Computed values

Crystal, Symmetry, Case, Method, Remark, top zone-centre optical mode [1/cm]
Sr2PbO4, I4/mmm, -, DFT (PBEsol), without LO-TO splitting, 637
ZnSnSb2, I-42d, "+1.5% biaxial strain in the (110) plane, other dimensions held", DFT (r2SCAN), without LO-TO splitting, 188